{"formula": "amorphous Ga-Zn oxide (Ga:Zn = 1:5)", "case": "O atom (neighbours Ga at 1.78 Å (which has 4 O), Ga at 1.79 Å (4 O); 3.28 Å from the defect) at an O vacancy holding one H (charge -1; as H on metal; the missing O was bonded to 2 Ga and 1 Zn; nearest metals Ga at 1.6 Å, Zn at 2.0 Å, Ga at 2.9 Å, Zn at 3.0 Å and Zn at 3.3 Å)", "xc": "HSE06 ΔSCF on r2SCAN geometries", "remark": "not checked against measurements; a learned potential made the glass; metals trap two of the electrons, and in HSE06 such forms are almost never as stable as charge +1; without the cell's charged background, about 0.2 eV higher per unit of positive charge", "EB(O 1s) − ⟨EB(O 1s, defect-free film)⟩ [eV]": -0.25}
{"formula": "α-quartz SiO₂(0001) with a geminal silanol density of 9.7 nm⁻²", "case": "Si atom (in Cl5Si2; bonded to 3 Cl and Si) of the adsorbed product of the step O-H* + Si2Cl6 → O-Si(SiCl3)Cl2* + HCl (SiCl3 = trichlorosilyl), surface coverage 0.70 nm⁻²", "xc": "PBEsol ΔSCF on r2SCAN+rVV10 geometries", "remark": "not checked against measurements; the product may have lower forms", "Si 2p3/2 binding energy shift relative to Si bonded to 3 Cl and Si in gas-phase Si₂Cl₆ [eV]": -0.59}
{"formula": "gallium zinc oxide (amorphous, 1 Ga per 1 Zn)", "case": "O atom (bonded to 1 Ga and 3 Zn; 3.14 Å from the defect) at an O vacancy with one H 2.2 Å away (charge -1; as H on metal; the missing O was bonded to 1 Ga and 3 Zn; the metals nearest to the vacant site are Zn at 1.5 Å, Zn at 1.9 Å, Zn at 2.1 Å, Ga at 2.3 Å and Ga at 3.4 Å)", "xc": "DFT (r2SCAN)", "remark": "such values missed their lab check; a learned potential made the glass; the structure isn't a minimum in HSE06; metals trap two of the electrons; the sign means little, as η is near 1", "¹⁷O C_Q [MHz]": 2.62, "electric-field-gradient (EFG) asymmetry η": 0.97}
{"formula": "rhombohedral YOF", "sg": "R-3m", "case": "Er on Y's site", "xc": "DD-RSH-CAM", "remark": "the carriers may be the host's own; a charge may not be stable; the host's gap may be too wide; 4f levels left out", "charge-state transition level (0/−1) referenced to the VBM [eV]": 7.60, "charge-state transition level (0/−1) under the CBM [eV]": 0.92}
{"formula": "interfacial Ga in the Mo(110)/Ti-TiN(111) coincidence interface (Ti-terminated TiN)", "case": "1 solute per 0.98 nm², 14:13 surface unit cell match, twist angle 0.8°, TiN strain 0.2% and -2.7%", "xc": "DFT (PBEsol)", "remark": "the same calculation in r2SCAN missed its lab check; an idealized interface, with no sites tried inside the TiN", "Rice-Wang change in cleavage work per impurity atom (negative when embrittling), impurity left on the Mo side of the cleaved interface [eV]": -0.80}
{"formula": "O-O-bond-conserving cleavage of the Si-N bond of Si(NHSiH₃)₂(NH₂)-NHSiH₃ by anionic HO₂⁻ in water (cluster model of silicon nitride)", "case": "3 additional explicit water molecules, 1 M etchant, associative mechanism", "xc": "ωB97M-V/C-PCM//B3LYP-D4", "remark": "this method missed its lab check", "ΔG of the product complex vs. separated reactants (25 °C) [kJ/mol]": -20.4}
{"formula": "alpha-Al2O3", "sg": "R-3c", "case": "N on O's site next to interstitial Cu, charge 0", "xc": "DFT (r2SCAN)", "remark": "such values missed their lab check", "initial-state chemical shift of the oxygen 1s binding energy for one atom 2.3 Å from the centre of the defect, referenced to the perfect lattice [eV]": 0.20, "O 1s BE(defective) − BE(pristine), initial state only, 2-atom mean for the lower-valued of 2 kinds of site at 2.4 Å from the defect centre [eV]": 0.12, "initial-state chemical shift of the oxygen 1s binding energy, referenced to the perfect lattice, for the atom with the higher value of 2 distinct kinds lying 2.4 Å from the centre of the defect [eV]": 0.20, "O 1s binding energy shift from the defect-free crystal in the initial-state approximation, for one atom 2.8 Å from the defect centre (lower value of 2 site types at this distance) [eV]": -0.21, "initial-state chemical shift of the oxygen 1s binding energy, referenced to the perfect lattice, for the atom with the higher value of 2 distinct kinds lying 2.8 Å from the centre of the defect [eV]": -0.12, "initial-state chemical shift of the oxygen 1s binding energy for one atom 3.0 Å from the centre of the defect, referenced to the perfect lattice [eV]": 0.02}
{"formula": "t-HfO₂:Lu (P42/nmc) with 6.25% Lu on the cation sublattice and 1.56% charge-compensating V_O on the O sublattice", "case": "epitaxial constraint: polar phase (001), biaxial strain -2%, orientation of lowest energy for this phase, 1 SQS, Hf₃₀Lu₂O₆₃", "xc": "HSE06 on r2SCAN+rVV10 geometries", "remark": "not checked against measurements", "theoretical electronic band gap (counting any defect levels) [eV]": 5.94}
{"formula": "H₂O₂ on aminated monoclinic HfO₂(001) bearing 3.8 nm⁻² bridging NH₂ and 3.8 nm⁻² bridging OH", "case": "non-dissociative adsorption, θ = 0.95 nm⁻²", "xc": "r2SCAN+rVV10", "remark": "the surface is metastable, as it has a lower form", "E_def(surface) [eV]": 0.16, "distortion energy of the adsorbate, E_dist,ads [eV]": 0.09, "adsorbate-surface interaction energy relative to the deformed fragments [eV]": -1.36, "adsorption energy contribution from nonlocal vdW correlation [eV]": -0.23, "ΔZPVE upon adsorption [eV]": 0.07, "highest-frequency harmonic mode of the adsorbate [cm⁻¹]": 3548}
{"formula": "melt-quenched amorphous InGaZnO₄ (quench rate 3 K/ps)", "case": "O atom (of a hydroxyl; neighbours Ga at 1.89 Å (which has 4 O), Zn at 2.03 Å (4 O), Zn at 2.13 Å (5 O); H at 1.018 Å; 1.02 Å from the defect) at interstitial H (charge +1; as a hydroxyl; nearest metals Ga at 2.2 Å, Zn at 2.4 Å, Zn at 2.4 Å, Zn at 2.5 Å and In at 2.7 Å), spectrum broadened by 1 eV, photon energies calibrated using the experimental ZnO peak", "xc": "r2SCAN with half a core hole", "remark": "such values missed their lab check; a learned potential made the glass", "photon energy at which the O K-edge absorption cross section first reaches 0.25 Mb [eV]": 534.20, "O K-edge XAS intensity-weighted average energy (IWAE, 528–548 eV) [eV]": 540.78, "position of the only O K-edge absorption peak [eV]": 541.4}
{"formula": "the reaction 11/3 AlH3(N(CH3)3)(g) + 1/2 [NiCl2]2(g) → NiAl3(s) + 2/3 AlCl3(g) + 11/3 N(CH3)3(g) + 11/2 H2(g)", "xc": "RPBE//rev-vdW-DF2", "remark": "this method missed its lab check, putting depositions too far uphill", "ΔE_elec of reaction [eV]": -4.90, "Gibbs free energy of reaction at 200 °C and 1 bar partial pressure of each gas [eV]": -8.13, "Gibbs free energy of reaction at 300 °C and 1 bar partial pressure of each gas [eV]": -8.75, "Gibbs free energy of reaction at 400 °C and 1 bar partial pressure of each gas [eV]": -9.38}
{"formula": "the reaction Si2H6* → 2 SiH3* on Ni/Si-terminated NiSi(111) precovered with 0.6 iPr-dad per nm²", "case": "1.54 nm² cell, iPr-dad: 1,4-diisopropyl-1,4-diazabutadiene", "xc": "rev-vdW-DF2", "remark": "this method missed its lab check on clean surfaces' barriers; an adsorbed state may be short-lived", "energy barrier for the surface reaction from the adsorbed initial state [eV]": 0.47}